DFT results

1. Si₀.₅Ge₀.₅(100)-(2×1) with the dangling bond of every dimer atom saturated by one H, C atom (in C6H18HfN3; bonded to 3 H and N; one of 6 alike) of the adsorbed product of the step Si-H* + Hf(NMe2)4 → Si-Hf(NMe2)3* + HNMe2, adsorbate coverage of 0.82 per nm²: r2SCAN ΔSCF on r2SCAN+rVV10 geometries (remark: not checked against measurements; one random arrangement of the alloy; the product may have lower forms) C 1s core-level shift (CLS) vs. C bonded to 3 H and N in gas-phase TDMAH, averaged over 8 such atoms -0.11 eV, initial-state C 1s chemical shift relative to C bonded to 3 H and N in gaseous Hf(NMe2)4, averaged over 8 such sites 0.93 eV, final-state effect on the carbon 1s binding-energy shift relative to carbon bonded to 3 H and N in gas-phase Hf(NMe2)4, averaged over 8 such sites -1.04 eV
2. Sc in place of one Al atom 2.8 Å below the Al-terminated RuAl(100) surface: rev-vdW-DF2 Sc z-coordinate relative to the top atoms of the clean slab (positive towards vacuum) -2.82 Å, off-center displacement of Sc 0.00 Å, closest scandium–ruthenium contact distance 2.64 Å, closest scandium–aluminum contact distance 2.88 Å, net Bader charge of Sc 1.37 e, largest atomic displacement in the host lattice 0.10 Å
3. amorphous 2:3:1 indium-gallium-zinc oxide, O atom (bonded to 1 In and 2 Ga; to 2 In and 2 Ga without the defect; 3.85 Å from the defect) at an O vacancy (charge +2; the missing O was bonded to 2 In and 1 Ga; nearest metals In at 2.1 Å, In at 2.4 Å, Ga at 2.8 Å, Ga at 3.1 Å and Zn at 3.3 Å): HSE06 on r2SCAN geometries (remark: such values missed their lab check; a learned potential made the glass; includes a lasting rearrangement of the glass) ¹⁷O quadrupolar coupling constant C_Q 5.11 MHz
4. amorphous GeSe network, reaction Ge-Ge + HF → Ge-F + H-Ge of one molecule with one Ge-Ge bond, single site chosen for a low-energy TS: bond length 2.59 Å, Ge under attack bound to 2 Se and 1 Ge, departing Ge bound to 3 Se and 1 Ge with angles of 107°, 116° and 122° to that bond: rev-vdW-DF2 on r2SCAN+rVV10 geometries (remark: the same calculation in r2SCAN+rVV10 missed its lab check on reaction energies; a learned potential made the glass) product-state energy with the free molecule plus empty glass as the zero of energy (negative = more stable) -0.20 eV
5. wurtzite InN [P63mc], Hf on In's site, charge +1, no free-carrier scattering, 1e20 defects/cm³, averaged over directions: r2SCAN + T-matrix and Boltzmann transport (remark: this method missed its lab check on dopants that give free carriers) phonon thermal conductivity at 300 K with the defect's mass mismatch but unchanged force constants 83.7 W/m·K
6. Pt-site Hf in free-standing 1T-PtSe₂ single layer: dielectric-dependent range-separated hybrid r2SCAN (remark: a charge is only barely stable) most stable charge state for EF at midgap 0.00 e, most positive stable charge state 1 e, most negative stable charge state -1 e
7. an adlayer of atomic Cl on Rh(100), 1.16 nm² cell: rev-vdW-DF2 (remark: lies above a mixture of thinner and denser layers in rev-vdW-DF2) electron work function at a surface coverage of 11.2 nm⁻² 5.56 eV, Bader net charge per adsorbed species (mean) at 11.2/nm² -0.31 e
8. HfO₂/SiO₂ stack on Si(110), Si dangling bond (backed by three Si, a centre of the Pb family) near the interface, 0.6 Å inside the Si from interface 4, where its bottom (110) surface meets SiO₂: HISS (remark: one site in one model; the same calculation in HSE06 failed its lab check) +1/0 CTL with respect to the VBM of Si 0.08 eV, 0/-1 CTL with respect to the VBM of Si 1.23 eV
9. silanol-terminated SiO₂ (α-cristobalite, (101) face) with 4.9 single ≡Si–OH sites per nm², C atom (in a molecule with no bond to the surface; bonded to 3 H and O; one of 3 alike) of intact adsorbed Si(nPr)(OMe)3, adsorbate coverage of 0.61 per nm²: PBEsol ΔSCF on r2SCAN+rVV10 geometries (remark: its lab check passed, but had no case like this) C 1s binding energy (referenced to the vacuum level of the adsorbate-free surface, calibrated to one measured line) 292.33 eV
10. gas-phase dissociation InMe(NMe2)⁺ → InMe + NMe2⁺ (rearranged): ωB97M-V//ωB97X-D3(BJ) (remark: not checked against measurements) ΔE of dissociation at 0 K 0.68 eV
11. Mg3CdTe4 [P-43m], Si on Te's site, an ordered alloy, in the growth that favours it most, with chemical potentials relative to the elements of 0 eV for Si and -1.03 eV for Te: r2SCAN+rVV10 with HSE06 band edges (remark: not checked against measurements) midgap formation energy 3.27 eV
12. monoclinic hafnium oxide, complex formed by Ta replacing Hf and C replacing O (Ta_{Hf}–C_{O}), charge +2, spin 1/2, on the O site with 3 Hf at a mean 2.08 Å, about C1 symmetry, nucleus: Hf with 7 O at 2.03 to 2.24 Å, 3.11 Å from the atom with the most spin: HSE06 (remark: hardly checked against measurements for such a metal; the isotropic part lacks core polarization) hafnium-177 hyperfine interaction tensor eigenvalue closest to zero 25.4 MHz, hafnium-177 hyperfine interaction tensor eigenvalue with the middle absolute value 25.7 MHz, ¹⁷⁷Hf A-tensor eigenvalue of largest magnitude 31.3 MHz
13. clean Pd(111) surface after uptake of 1.3 O atoms/nm², surface area of 0.79 nm² per cell: r2SCAN+rVV10 (remark: its electronic state is in doubt; r2SCAN+rVV10's magnetism here may be an artefact) mean QTAIM (Bader) atomic charge in the starting surface, surface Pd subsequently bonded to 1 added O -0.04 e, Q_Bader (mean, after modification) of surface Pd bonded to 1 added O 0.23 e, pre-modification average Pd–Pd back-bond distance (bonds that remain unbroken) at surface Pd sites that bind 1 added O 2.754 Å, average length of the unbroken Pd–Pd back bonds after surface modification, for surface Pd atoms with 1 added O attached 2.787 Å
14. reaction 32/5 Ti5Si3(s) + TiCpCl3(g) → 24/5 Ti5Si4(s) + 3/2 TiCl2(s) + 5/2 TiH2(s) + 5 TiC(s): rev-vdW-DF2 (remark: this method missed its lab check, putting depositions too far uphill) electronic energy change of the reaction, ΔE -9.52 eV, ΔG at 200 °C with each gas at 1 bar -8.27 eV, ΔG at 300 °C with each gas at 1 bar -7.92 eV, ΔG at 400 °C with each gas at 1 bar -7.57 eV
15. (2×2)-O_fcc/Ir(111) at θ_O = 0.25, Cl atom (in Cl3MoO; bonded to Mo, and to Ir of the surface) of reacted MoOCl4 (split into Cl3MoO (on Ir and O) and Cl (on Ir)), adsorbate coverage of 0.98 per nm²: PBEsol ΔSCF on r2SCAN+rVV10 geometries (remark: its lab check passed, but had no case like this; other products may be lower) Cl 2p3/2 binding energy (referenced to the Fermi level, calibrated to one measured line) 198.22 eV
16. single Co adatom on one pseudomorphic layer of Ru grown on Pt(111): PBEsol (remark: not checked against measurements; the added element's arrangement is assumed) hopping barrier along the easiest diffusion direction 0.441 eV
17. H₂ adsorbed on the Si-terminated NiSi₂(111) surface precovered with 15.6 Si atoms/nm², in-plane cell area 1.15 nm²: optB88-vdW//rev-vdW-DF2 (remark: the same calculation in rev-vdW-DF2 missed its lab check on clean surfaces) binding energy to the surface (negative if bound) -0.05 eV, weakening of adsorption relative to the clean surface (positive if weaker) 0.01 eV
18. β-gallium oxide, complex formed by Zn replacing Ga and Ca replacing Ga (Zn_{Ga}–Ca_{Ga}), charge -1, spin 1/2, on the Ga site with 4 O at a mean 1.84 Å and the Ga site with 6 O at a mean 2.00 Å, about C1 symmetry, nucleus: O with 3 Ga at 1.87 to 2.00 Å, 2.5 Å from the atom with the most spin: HSE06 principal component of A(¹⁷O) with the smallest absolute value -11.9 MHz, ¹⁷O principal hyperfine coupling constant (middle by magnitude) -12.0 MHz, largest-magnitude principal value of the ¹⁷O hyperfine tensor -78.2 MHz, core spin-polarisation contribution to A_iso(¹⁷O) 18.7 MHz
19. cadmium selenide (CdSe) [F4̄3m], sheared along [11̄0] on (111), cell otherwise free to relax: r²SCAN shear force per unit deformed area at 1.4% shear strain 0.15 GPa, shear force per unit deformed area at 3.5% shear strain 0.38 GPa, shear force per unit deformed area at 7% shear strain 0.74 GPa, shear force per unit deformed area at 10.5% shear strain 1.06 GPa, shear force per unit deformed area at 14% shear strain 1.33 GPa, shear force per unit deformed area at 17.5% shear strain 1.56 GPa
20. silicon (100) surface in the 2×1 reconstruction with one fluorine atom bonded to each dimer atom, surface F atom (bonded to Sn of the adsorbate; 0.4 Å above the adsorbate-free surface's top heavy atom) beside reacted Sn(NMe2)4 (split into C6H18FN3Sn (with F from the slab, with no bond to the surface) and C2H6N (on Si)), adsorbate coverage of 0.85 per nm²: r2SCAN+rVV10 (remark: other products may be lower) F–Sn bond length to the adsorbate 2.00 Å
21. the reaction (CH3)2NNH2* → N(CH3)2* + NH2* on Mo(110) precovered with 1.7 C6H6 per nm², 1.75 nm² cell: optB88-vdW//rev-vdW-DF2 (remark: the same calculation in rev-vdW-DF2 missed its lab check on clean surfaces' barriers) transition-state energy relative to the adsorbed reactant 0.20 eV
22. wurtzite aluminum nitride, Cr replacing Al (Cr_{Al}), charge 0, spin 3/2, about Cs symmetry, nucleus: Al with 4 N at 1.88 to 1.90 Å, 3.03 Å from the atom with the most spin, mean of 2 alike: PBEsol on HSE06 geometries ²⁷Al quadrupolar coupling constant 1.99 MHz, ∫(ρ↑ − ρ↓) dV over the atom's Voronoi cell 0.006 electrons
23. reaction dmap* → CH3N(CH3)CH2C(CH3)O* + H* on Ni-terminated δ-Ni2Si(100) (axes b < a < c) precovered with 15.3 Si per nm², 1.05 nm² cell, dmap: 1-dimethylamino-2-propoxide: harmonic transition-state theory on rev-vdW-DF2 (remark: this method missed its lab check on clean surfaces' barriers; a structure isn't fully relaxed) base-10 logarithm of the forward reaction rate constant in s⁻¹ at 200 °C -6.2, base-10 logarithm of the forward reaction rate constant in s⁻¹ at 300 °C -2.8, base-10 logarithm of the forward reaction rate constant in s⁻¹ at 400 °C -0.3
24. fcc Cu with Cl at its Σ27 (115)[11̄0] symmetric tilt grain boundary, dopant on Cu site, 3.01 dopant atoms/nm²: r²SCAN (remark: may depend on the cell's size; the solute changed the boundary's structure) closest Cl-Cu approach 2.40 Å, d_min(Cl-Cl) 2.53 Å, Q_Bader of solute Cl -0.48 e, Δδn (normal expansion, relative to clean GB) 0.46 Å